First-principles data

Formula, Space group, Functional, Formation energy from the elements [eV/atom]
Nb₂YCs₃O₈, P-3m1, r2SCAN meta-GGA, -2.85